Calculated properties

HSE run on (101) Cu2SiSe4 surface (I-42m), 14.2-Å-thick slab (remark: doubtful: it includes the strain energy of another functional's geometry) finished: surface energy = 0.19 J/m²
PET-OMat-S (machine-learned potential) run on Pd5Au (Cmmm), (100) surface, 7.8 Å film finished: surface energy = 1.44 J/m²
HSE run on (001) bct Sn surface (I4/mmm), 6.7-Å-thick slab (remark: doubtful: it includes the strain energy of another functional's geometry) finished: surface energy = 0.23 J/m² [experimental value: Sn (I41/amd): mean surface energy = 0.68 J/m² (solid at melting point)]
HISS run on (100) Ag4SrGe2 surface (Cmmm), 11.0-Å-thick slab (remark: doubtful: it includes the strain energy of another functional's geometry) finished: surface energy = 0.96 J/m²
GGA-PBEsol run on (11-20) SnCdPb2Se4 surface (R3m), 10.5-Å-thick slab finished: surface energy = 0.40 J/m²
HSE run on (110) Bi5Ga2Ba5 surface (C2/m), 13.4-Å-thick slab (remark: doubtful: it includes the strain energy of another functional's geometry) finished: surface energy = 0.47 J/m²
HISS+SOC run on (11-20) Sn2SrAs2 surface (R-3m), 4.2-Å-thick slab (remark: doubtful: it includes the strain energy of another functional's geometry) finished: surface energy = 0.52 J/m²
PET-MAD-S 1.6 (machine-learned potential) run on (11-20) LaKSSe surface (R3m), 10.8-Å-thick slab finished: surface energy = 0.73 J/m²
BEEF-vdW run on (001) NiBaSi surface (Cmce), 11.3-Å-thick slab (remark: doubtful: it includes the strain energy of another functional's geometry) finished: surface energy = 1.09 J/m²
r²SCAN run on (11-20) ordered Hg0.5Zn0.5O surface (R-3m), 6.4-Å-thick slab finished: surface energy = 0.47 J/m²
HSE run on (010) ordered Rb0.5K0.5N2 surface (C2/m), 4.4-Å-thick slab (remark: doubtful: it includes the strain energy of another functional's geometry) finished: surface energy = 0.23 J/m²
SevenNet-0 (machine-learned potential) run on CoGaGe (P4/nmm), (001) surface, 10.9 Å film finished: surface energy = 0.47 J/m²